Calculated properties

Formula & Space group & System & Theory & Remark & Result \\
\hline
titanium(IV) oxide-II & Pbcn & -1.5% equibiaxial strain in (100) & PBE & - & distance from O to its farthest first-shell neighbor 2.112 Å; out-of-plane strain normal to (100) 1.533 % \\
SnPbZrTiO6 & Imm2 & +1.2% equibiaxial strain in (001) & r2SCAN & - & distance from O to its farthest first-shell neighbor 2.110 Å; out-of-plane strain normal to (001) -2.124 % \\
PIN & Amm2 & - & PBE & - & distance from O to its farthest first-shell neighbor 2.679 Å \\
ordered PbZr0.5Hf0.5O3 & Pmm2 & [001] axis strained uniaxially by -1.6% & PBE & - & distance from O to its farthest first-shell neighbor 2.118 Å; mean strain normal to the load axis 0.450 % \\
GaAlO3 & Cm & +1% biaxial strain in the (001) plane & PBE & - & distance from O to its farthest first-shell neighbor 2.126 Å; out-of-plane strain normal to (001) -0.520 % \\
Pb2SbVO6 & Amm2 & +2% uniaxial strain along [010] & PBEsol & - & distance from O to its farthest first-shell neighbor 2.117 Å; mean strain normal to the load axis -0.462 % \\
CrPdOSe & Pm & [100] axis strained uniaxially by +1.5% & LDA & - & distance from O to its farthest first-shell neighbor 2.029 Å; mean strain normal to the load axis -0.320 % \\
RuNbO4 & Cmmm & [100] axis strained uniaxially by -0.8% & PBE & - & distance from O to its farthest first-shell neighbor 2.047 Å; mean strain normal to the load axis 0.206 % \\
ordered Hf0.25Ti0.75O2 & Cmmm & +0.75% equibiaxial strain in (010) & PBEsol & - & distance from O to its farthest first-shell neighbor 2.067 Å; out-of-plane strain normal to (010) -0.247 % \\
CuBiO2 & Immm & -0.75% biaxial strain in the (010) plane & r2SCAN & - & distance from O to its farthest first-shell neighbor 1.817 Å; out-of-plane strain normal to (010) 0.397 % \\
PVO4 & Cmmm & -2.4% equibiaxial strain in (001) & PBEsol & - & distance from O to its farthest first-shell neighbor 1.761 Å; out-of-plane strain normal to (001) 1.917 % \\
SiO2 & C2 & -2% uniaxial strain along [010] & PBEsol & - & distance from O to its farthest first-shell neighbor 1.640 Å; mean strain normal to the load axis 0.614 % \\
rubidium hydroxide & P21/m & +1.6% equibiaxial strain in (001) & PBE & - & distance from O to its farthest first-shell neighbor 0.973 Å \\
ordered W0.5Mo0.5O3 & Pm & -1.5% equibiaxial strain in (001) & rVV10 & - & distance from O to its farthest first-shell neighbor 1.950 Å; out-of-plane strain normal to (001) 2.458 % \\
Ca3MnO4 & C2/m & +0.5% equibiaxial strain in (010) & PBEsol & - & distance from O to its farthest first-shell neighbor 2.408 Å; out-of-plane strain normal to (010) -0.341 % \\
ordered Na0.25Li1.75O & Cm & +0.5% equibiaxial strain in (010) & PBEsol & - & distance from O to its farthest first-shell neighbor 2.291 Å; out-of-plane strain normal to (010) -0.274 % \\
BaPbO2 & Pma2 & +3% uniaxial strain along [100] & rev-vdW-DF2 & - & distance from O to its farthest first-shell neighbor 2.249 Å; mean strain normal to the load axis -0.804 % \\
PtHgO2 & P21/c & [010] axis strained uniaxially by -1% & PBEsol & - & distance from O to its farthest first-shell neighbor 2.142 Å; mean strain normal to the load axis 0.401 % \\
magnesium chromite & Cmc21 & [001] axis strained uniaxially by +1% & PBE & - & distance from O to its farthest first-shell neighbor 2.272 Å; mean strain normal to the load axis -0.235 % \\
YScGa2O6 & P21/c & -2% equibiaxial strain in (001) & PBEsol & - & distance from O to its farthest first-shell neighbor 2.230 Å; out-of-plane strain normal to (001) 2.676 % \\
Si3CO8 & C2 & +0.75% equibiaxial strain in (001) & PBEsol & - & distance from O to its farthest first-shell neighbor 1.621 Å; out-of-plane strain normal to (001) -0.072 % \\
iodic anhydride & P21/c & +3% equibiaxial strain in (010) & r2SCAN & - & distance from O to its farthest first-shell neighbor 1.968 Å; out-of-plane strain normal to (010) -1.923 % \\
HfZr2O6 & C2 & [100] axis strained uniaxially by +2.4% & PBEsol & - & distance from O to its farthest first-shell neighbor 1.961 Å; mean strain normal to the load axis -0.903 % \\
bilayer iridate Sr3Ir2O7 & Ccce & [100] axis strained uniaxially by -1% & r2SCAN & - & distance from O to its farthest first-shell neighbor 2.039 Å; mean strain normal to the load axis 0.375 % \\
Ba3Al2TiO8 & Cm & -1% equibiaxial strain in (001) & PBEsol & - & distance from O to its farthest first-shell neighbor 2.085 Å; out-of-plane strain normal to (001) 1.140 % \\
ordered Hf0.5Zr0.5O2 & Pmmn & +0.75% equibiaxial strain in (001) & r2SCAN & - & distance from O to its farthest first-shell neighbor 2.078 Å; out-of-plane strain normal to (001) -0.304 % \\
BiAlO3 & R3m & +3% equibiaxial strain in (0001) & r2SCAN & doubtful & distance from O to its farthest first-shell neighbor 2.025 Å \\
ordered In4Ge0.5Si0.5O8 & P-1 & under an applied pressure of 2 GPa & PBEsol & - & distance from O to its farthest first-shell neighbor 2.296 Å; volume change -2.738 % \\
zinc metasilicate & Ibam & - & PBEsol & - & distance from O to its farthest first-shell neighbor 1.640 Å \\
Nb2ZrMoO8 & Pmm2 & [010] axis strained uniaxially by -3% & PBEsol & - & distance from O to its farthest first-shell neighbor 2.637 Å; mean strain normal to the load axis 0.946 % \\
barium metatitanate & Amm2 & -0.5% equibiaxial strain in (001) & PBE & - & distance from O to its farthest first-shell neighbor 1.996 Å; out-of-plane strain normal to (001) 0.256 % \\